First-principles data

When InYTe in P4/nmm is calculated with r2SCAN+rVV10, the net magnetic moment is 0.00 μB/atom.